Calculated properties

Within DFT-r2SCAN, Bi2CF2 in P-3m1, #164 is found to have a calculated band gap of 0.00 eV. Within GLLB-SC, Zn6S2Te3Se in P1, #1 (external pressure of 1 GPa) is found to have a hole mass (harmonic mean over directions) of 0.318 m_e. Within DFT-PBEsol, CoOF in P41212, #92 (↑↑↓↓ spin order) is found to have a mean distance to the nearest neighbour of 1.836 Å. LiAgIn2Se4 in Ama2 was studied in DFT-PBEsol, where its calculated band gap equals 0.00 eV. Ni2CoAl3 in P3m1, #156 was studied in r2SCAN+rVV10, where its net moment equals 0.30 μB/atom. Pd3Ni2AgIn2 in R3m, #160 was studied in r2SCAN+rVV10, where its calculated band gap equals 0.00 eV. ZrTi5Ga2O2 in Amm2 (on the lattice of Hf5ZrGa2O2) was studied in DFT-HSE06, where its calculated band gap equals 0.00 eV. SrLa3Mg4 in I41/amd was studied in DFT-PBEsol, where its energy of formation equals -0.06 eV/atom. Within DFT-HSE06, RbBiCl6 in R-3m, #166 is found to have a volume of 35.6 Å³/atom. Within r2SCAN+D3(BJ), ordered TiBr2.5I0.5 in Amm2, #38 is found to have an energy of formation of -1.56 eV/atom. MnGeO3 in R32, #155 was studied in DFT-r2SCAN (remark: not the ground state), where its calculated band gap equals 0.21 eV. Co4FePtNi12 in P-1, #2 (+2% axial strain along [100] at fixed cross-section) was studied in HSE12, where its calculated band gap equals 0.00 eV.